First-principles data

According to DFT-r2SCAN, BaHf(PO4)2 [C2/m] (remark: without LO-TO splitting) has a highest-frequency Γ mode without LO–TO splitting of 1197 cm-1.
At the DFT-r2SCAN level, K2Na3(CN2)2(N3) [No. 12] (remark: without LO-TO splitting) shows a highest-frequency Γ mode without LO–TO splitting of 2163 cm-1.
At the r2SCAN+rVV10 level, NaMgF3 [Pm-3m] (remark: without LO-TO splitting) shows a highest-frequency Γ mode without LO–TO splitting of 575 cm-1.
At the DFT-r2SCAN level, LiLa2SbO6 [No. 148] (remark: without LO-TO splitting) shows a highest-frequency Γ mode without LO–TO splitting of 684 cm-1.